{"compound": "bare Si(100), with buckled dimers (p(2×2))", "system": "Sn atom (in C6H18N3Sn; bonded to 3 N) of reacted Sn(NMe2)4 (split into C6H18N3Sn (on Si) and C2H6N (on Si)), coverage 0.85 per nm²", "method": "r2SCAN ΔSCF on r2SCAN+rVV10 geometries", "remark": "not checked against measurements; other products may be lower", "core-level Sn 3d5/2 binding-energy shift (relative to Sn bonded to 4 N in gaseous Sn(NMe2)4) [eV]": -0.02, "initial-state part of the Sn 3d5/2 shift (relative to Sn bonded to 4 N in gaseous Sn(NMe2)4) [eV]": 1.50, "final-state (screening) part of the Sn 3d5/2 shift (relative to Sn bonded to 4 N in gaseous Sn(NMe2)4) [eV]": -1.52}
{"compound": "amorphous InGaZnO4", "system": "O atom (bonded to 2 Ga and 1 Zn; 3.44 Å from the defect) at an O vacancy (charge +2; the missing O was bonded to 2 Ga and 1 Zn; nearest metals Ga at 2.3 Å, Zn at 2.6 Å, Ga at 3.0 Å, Ga at 3.4 Å and Zn at 3.4 Å)", "method": "DFT-r2SCAN", "remark": "such values missed their lab check; a learned potential made the glass", "C_Q(¹⁷O) [MHz]": 6.03, "η_Q": 0.18}